When a neutral Pd self-interstitial (Pd_i) in PdNb2S6 in C2/m (supercell size: 27 atoms, reference: pure elements) is calculated with r²SCAN+rVV10, the formation enthalpy is -0.1 eV.

When a neutral Ga self-interstitial (Ga_i) in SrGa2B2O7 in Cmcm (supercell size: 48 atoms, reference: pure elements) is calculated with MS1 (remark: doubtful: it includes the strain energy of another functional's geometry), the formation enthalpy is 5.1 eV.

We ran r2SCAN on a neutral Sc-on-Pd antisite in ScPdAuZn in F-43m (32-atom cell, from the pure elements) and found that its formation enthalpy is 1.4 eV.

When a neutral Sc vacancy in Sr3Sc2Cu2O5Se2 in I4/mmm (28-atom cell, from the pure elements) is calculated with r2SCAN, the formation enthalpy is 12.3 eV.

We ran PBEsol on neutral H in an interstitial position (H_i) in Ba3Hf2MnO9 in P-3m1 (supercell size: 30 atoms, reference: pure elements) and found that its formation enthalpy is 0.8 eV.

We ran SevenNet-l3i5 (machine-learned potential) on a neutral vacancy on the Pt sublattice (VPt) (site 2 of 7) in Pt7PdGe2Si6 in Pm (supercell size: 32 atoms, reference: pure elements) and found that its formation enthalpy is 1.8 eV.

We ran optPBE-vdW on a neutral Ru-on-Cu antisite defect (RuCu) (site 8 of 8) in RuNiCu8Al2 in P3m1 (supercell size: 36 atoms, reference: pure elements) and found that its formation enthalpy is -0.1 eV.

When neutral H in an interstitial position (H_i) in Pd9Cu2Zn in P4/mmm (supercell size: 48 atoms, reference: pure elements) is calculated with r²SCAN+rVV10, the formation enthalpy is 0.0 eV.

We ran HSE06 on a neutral vacancy on the Zn sublattice (VZn) in a sheet of MgZnBi (supercell size: 24 atoms, reference: pure elements) (remark: doubtful: it includes the strain energy of another functional's geometry) and found that its formation enthalpy is -0.4 eV.

We ran r2SCAN on a neutral Xe interstitial in TlSbTeO6 in P312 (27-atom cell, from the pure elements) and found that its formation enthalpy is 2.8 eV.

When a neutral Bi-on-In antisite in RbInBiH in R3m (32-atom cell, from the pure elements) is calculated with HSE06 (remark: doubtful: it includes the strain energy of another functional's geometry), the formation enthalpy is 1.4 eV.

We ran vdW-DF2 on neutral C in an interstitial position (C_i) in TiTaCu in P4/nmm (supercell size: 24 atoms, reference: pure elements) (remark: doubtful: it includes the strain energy of another functional's geometry) and found that its formation enthalpy is -0.1 eV.

We ran PBEsol on a neutral N vacancy in Zr5N2 in P-1 (28-atom cell, N-rich) and found that its formation enthalpy is 4.2 eV.

We ran PBEsol on a neutral Ba-on-Ca antisite defect (BaCa) in BaCaZnTe3 in Cmcm (supercell size: 36 atoms, reference: pure elements) and found that its formation enthalpy is 0.2 eV.

We ran PBEsol on a neutral vacancy on the F sublattice (VF) in RaCdSbF in P4/nmm (supercell size: 32 atoms, reference: pure elements) and found that its formation enthalpy is 5.6 eV.

When a neutral Zr-on-Lu antisite (site 1 of 2) in Lu4Zr3O12 in P-1 (38-atom cell, from the pure elements) is calculated with MACE-MPA-0 (machine-learned potential), the formation enthalpy is 0.9 eV.